Calculated properties

Formula, Space group, Case, Theory, Specific surface energy [J/m^2]
Ta₂AsP, "Imm2, No. 44", "(010) surface, t_film = 10.2 Å", SevenNet-l3i5 (machine-learned potential), 2.11